Simulation summary

Crystal; Symmetry; System; Method; Volume [Å³ per atom]
Be4Se3O; P-43m; -; SevenNet-0 (machine-learned potential); 14.3
ordered ZnGa0.5Al0.5; C2/m; at p = 8 GPa; HISS; 14.6